the conversion of adsorbed CH3OH and adsorbed bromine into adsorbed CH3O and adsorbed HBr on Mo(110) was studied in r2SCAN+rVV10//rev-vdW-DF2 (remark: not checked against measurements), where its ΔE_rxn (species adsorbed separately) equals 1.08 eV.